[r²SCAN+rVV10] clean diamond(001)-2×1 slab, neutral Sn atom on C's site, lateral cell area of 1.01 nm² (remark: includes a rearrangement of the surface; its electronic state is in doubt): Bader charge of Sn in the first subsurface layer = 1.01 e, Bader charge of the Sn atom (in the third atomic layer (under a dimer row)) = 1.97 e, net Bader charge on the Sn atom in the sixth atomic layer = 1.77 e
[r²SCAN] cubic ZnS, substitutional Sn impurity at the Zn site: tin Bader net charge at a total defect charge of +2 = 1.66 e, tin Bader net charge at a total defect charge of +1 = 1.29 e, tin Bader net charge at a total defect charge of 0 = 1.05 e